Computed values

- HfZrO4 in Pc, #7, interstitial N atom, spin state with total moment 0 μB for defect charge +1 and 1 μB for defect charge 0: HSE (0/+1) donor level above the valence band 2.26 eV, (0/+1) donor level below the conduction band 3.36 eV
- cubic MgZn3Se4 in P-43m, #215, interstitial Mo atom, ordered alloy: DD-RSH-CAM (remark: a lower state may be missing; less sure for a partly filled d or f shell; this method missed its lab check) (+2/+3) triple donor level above the valence band 1.09 eV, (+2/+3) triple donor level below the conduction band 2.28 eV, (+1/+2) double donor level above the valence band 1.96 eV, (+1/+2) double donor level below the conduction band 1.41 eV, (0/+1) donor level above the valence band 2.84 eV, (0/+1) donor level below the conduction band 0.53 eV
- rhombohedral Pb2ZrTiO6 in R3m, #160, Nb-on-Pb substitution, at the 3a Wyckoff position with 9 O nearest neighbours, average distance 2.77 Å: r²SCAN with HSE06 band edges (remark: less sure for a partly filled d or f shell; a charge may not be stable; the host's gap is unsure) (-1/0) acceptor level above the valence band 3.31 eV, (-1/0) acceptor level below the conduction band 0.57 eV
- cubic Sc2O3, Zr-Al pair (Zr(Sc)–Al(Sc)), minimum-energy configuration at every charge state: r²SCAN (remark: not checked against measurements) (-1/0) acceptor level above the valence band 4.33 eV, pressure coefficient of ε(0/-1) − EV 16 meV/GPa, pressure coefficient of the (0/-1) transition level relative to the conduction band, as depth below the CBM -8 meV/GPa
- beta-SiC, Ag-on-Si substitution, spin state with total moment 2 μB for defect charge -1 and 1 μB for defect charge -2: HISS (remark: the spin is unsure; this method missed its lab check) (-2/-1) double acceptor level above the valence band 2.36 eV, (-2/-1) double acceptor level below the conduction band 0.39 eV
- luzonite Ga3AlAs4 in P-43m, interstitial Zn, an ordered alloy: HSE (remark: a lower state may be missing; the guest may have taken a host atom's site; this method missed its lab check) (0/+2) transition level above the valence band 0.84 eV, (0/+2) transition level below the conduction band 0.83 eV
- carbon adatom on a free-standing trigonal-prismatic (2H) MoS2 monolayer: dielectric-dependent range-separated hybrid r²SCAN (remark: at one charge the adatom has sunk in, nearly as a split interstitial; the same atoms are lower as another defect; such values missed their lab check) (0/+1) donor level above the valence band 1.07 eV, (0/+1) donor level below the conduction band 1.69 eV, position of the +1/0 defect transition level relative to E_vac -5.59 eV
- zinc-blende CdS, K-on-Cd substitution: r²SCAN with HSE06 band edges + a polaron self-interaction correction (remark: a charge may not be stable; this method missed its lab check) (-1/0) acceptor level above the valence band 0.72 eV, (-1/0) acceptor level below the conduction band 1.38 eV
- wurtzite AlN, Re-on-Al substitution, M_tot = 1 μ_B at q = -1, M_tot = 0 μ_B at q = -2, metastable state at q = -1: HISS (remark: a lower electronic state was found; this method missed its lab check) (-2/-1) double acceptor level above the valence band 5.23 eV, (-2/-1) double acceptor level below the conduction band 1.39 eV
- baddeleyite (ZrO2), F-Ga pair (F(i)–Ga(Zr)), minimum-energy configuration at every charge state: DD-r²SCAN (remark: not checked against measurements) (-2/0) transition level above the valence band 2.34 eV, pressure coefficient of ε(0/-2) − EV -23 meV/GPa, pressure coefficient of the (0/-2) transition level relative to the conduction band, as depth below the CBM 25 meV/GPa
- cubic Mg3CdTe4 in P-43m, #215, Al-on-Cd substitution, ordered alloy: DD-RSH-CAM (remark: spin-orbit coupling matters here, and is left out; this method missed its lab check) (-1/+1) transition level above the valence band 2.94 eV, (-1/+1) transition level below the conduction band 0.42 eV
- cubic BAs in F-43m, #216, Bi-on-B substitution, spin state with total moment 0 μB for defect charge +2 and 1 μB for defect charge +1: HISS (remark: this method missed its lab check) (+1/+2) double donor level above the valence band 0.92 eV, (+1/+2) double donor level below the conduction band 1.23 eV